Task: estimate the RPBE//rev-vdW-DF2 result for the reaction N2H4* → NH2NH* + H* on Mo(321) precovered with 3.6 N(CH3)2 per nm² (1.11 nm² cell) (remark: any barrier to entering the layer is left out).
Answer: transition-state energy referenced to the vapour-phase reactant 0.61 eV